First-principles data

[r2SCAN] GaAu₈ (Immm): bulk modulus = 146 GPa
[r2SCAN+rVV10 shifted to the HSE06 gap] AgLaSrTe₂Se (Cmcm): refractive index at long wavelengths = 2.77, electronic permittivity = 7.70, refractive index at 589 nm = 3.22, birefringence at long wavelengths = 0.085, birefringence at 589 nm = 0.276, onset of direct absorption at 1 per μm = 2.13 eV
[r2SCAN] Ca₄SiP₄ (P4₂/nmc): hole mass (in the ab plane) = 0.99 m_e, hole mass (along c) = 4.1 m_e
[r2SCAN] ZnNi₁₂Ti₃ (P4/mmm): field gradient Vzz (Zn) = 0.25 ×10²¹ V/m², field gradient's asymmetry (Zn) = 0.00, quadrupole coupling size (Zn) = 0.746 MHz, highest NQR line (Zn) = 0.224 MHz
[r2SCAN] Ga₃ZnAg₄Ca₂ (P-4m2) (remark: elastically unstable): density = 6.39 g/cm³
[r2SCAN] Ba4(CN2)N2 (Pnma): formation energy = -0.8 eV/atom
[r2SCAN] Sn₄Pd₃RhLa₂ (P-4m2): colour CIELAB (L*) = 77, colour CIELAB (a*) = -1, colour CIELAB (b*) = 16, colour CIELAB (C*) = 16
[r2SCAN] Zr3Ti4As4 (Immm): colour CIELAB (L*) = 76, colour CIELAB (a*) = 1, colour CIELAB (b*) = 4, colour CIELAB (C*) = 4
[r2SCAN+U] UNbO5 (P2221): sizes of spin moments (with spin-orbit coupling, U) = 0.81 μB
[r2SCAN] SrLaNi2Sn4 (Amm2): formation energy = -0.6 eV/atom
[r2SCAN] CdCe₆Si₂S₁₄ (P3): energy above hull = 0.0 meV/atom, cohesive energy = 5.18 eV/atom, density = 4.56 g/cm³
[r2SCAN] Ti6Ir5Ge (C2/m): states at the Fermi level per eV per atom of its element (Ti 3d) = 0.57, states at the Fermi level per eV per atom of its element (Ir 5d) = 0.23, states at the Fermi level per eV per atom of its element (Ge 4s) = 0.014, states at the Fermi level per eV per atom of its element (Ge 4p) = 0.12